DFT results

Within r2SCAN+rVV10, a Cl atom (bonded to Zr; accepting an H bond from N; one of 2 alike) of intact adsorbed ZrCl4 on (10-10) face of beta-Si3N4 bearing 4.5 NH2 and 4.5 NH species per square nanometre (coverage 0.76 per nm²) is found to have a d(Cl–Zr) of 2.46 Å, a H···acceptor distance of the hydrogen bond accepted from N of 2.39 Å and a vertical distance above the highest heavy atom of the adsorbate-free surface of 0.8 Å.